Task: estimate the GGA-PBEsol result for Ti randomly substituted for Ni in nickel monosilicide (Pnma, orthorhombic) (12% of Ni sites, equivalent to 6.2 per 100 total lattice sites) (remark: a cell changed shape, which a film might not allow).
Answer: typical nearest-neighbor distance d(Ti–Ti) 3.36 Å, typical separation of Ti from its nearest Ni neighbour 2.62 Å, typical separation of Ti from its nearest Si neighbour 2.45 Å, typical nearest-neighbor distance d(Ni–Ni) 2.64 Å, typical separation of Ni from its nearest Si neighbour 2.28 Å and typical nearest-neighbor distance d(Si–Si) 2.58 Å

Q: What does ωB97X-V give for the transition state of the gas-phase ligand exchange Co(CH2CHCH2)(CO)3 + AlH(CH3)2 → CoH(CO)3 + Al(CH2CHCH2)(CH3)2 (singlet path)?
A: The length of the developing aluminum–carbon bond is 2.55 Å and the Mayer bond order between the bond-forming Al and C atoms is 0.26.

Q: What does HSE06 ΔSCF on r2SCAN+rVV10 geometries give for a surface P atom (bonded to H and 3 In; 0.3 Å below the adsorbate-free surface's top heavy atom) beside the adsorbed product of the step N2H4 → NHNH2* + H* (N2H4 dissociates at a bond to H) on clean (110)-oriented InP surface (0.68 nm⁻² coverage) (remark: its lab check passed, but had no case like this; the product may have lower forms)?
A: The P 2p3/2 BE (vs. E_vac of the adsorbate-free surface, one-point calibration to experiment) is 134.17 eV and the P 2p3/2 chemical shift referenced to the substrate's own P 2p3/2 line is 0.83 eV.

Q: What does r2SCAN+rVV10 give for a gain peak (mostly the O-H stretch of hydrogen-bonded OH bonded to Si; the higher in wavenumber of 2 such) in the infrared difference spectrum (after less before, reacting groups only, field normal to the surface, 20 cm-1 line width) of the step O-H* + SiMe3(OMe) → O-SiMe2(OMe)* + CH4 on α-cristobalite SiO2(101) surface with 4.9 single silanol groups per nm² (cell covering 1.6 square nanometres) (remark: such values missed their lab check in r2SCAN+rVV10; the product may have lower forms)?
A: The harmonic frequency ω is 3559 cm^-1.